Computed values

| Compound | Symmetry | expt. | Method | Remark | Calculated band gap [eV] |
|---|---|---|---|---|---|
| Mg<sub>3</sub>NpO<sub>6</sub> | R-3 | - | HSE06 | - | 4.15 |
| Li<sub>2</sub>NpScSe<sub>4</sub> | P2/m | - | r2SCAN | - | 0.19 |
| CuAu-ordered AsGa<sub>2</sub>P | - | GaP0.5As0.5 (alloy, F-43m): band gap = 2.05 eV | HSE06 | - | 1.89 |
| LaCuSnS3 | Pnma | - | HSE06 | - | 1.47 |
| Br<sub>4</sub>RaRb<sub>2</sub> | I-42d | - | HSE06 | - | 5.37 |
| Ta2Ir2SnGe | Pm | - | HSE06 | - | 1.55 |
| Mg<sub>2</sub>O<sub>8</sub>SnTa<sub>2</sub> | C2/c | - | HSE06 | - | 3.99 |
| CaFS<sub>2</sub>Sn | P4/nmm | - | r2SCAN+rVV10 | - | 0.00 |
| BeCeCsSe<sub>4</sub> | P2<sub>1</sub>/m | - | HSE06 | - | 0.00 |
| Br<sub>8</sub>K<sub>3</sub>MnTl<sub>3</sub> | R-3m | - | HSE06 | - | 4.29 |
| AsCa<sub>2</sub>Cu<sub>2</sub>Sb | P-6m2 | - | r2SCAN | - | 0.00 |
| glaserite-type ErK<sub>3</sub>O<sub>8</sub>V<sub>2</sub> | P-3m1 | - | HSE06 | 4f levels left out | 4.98 |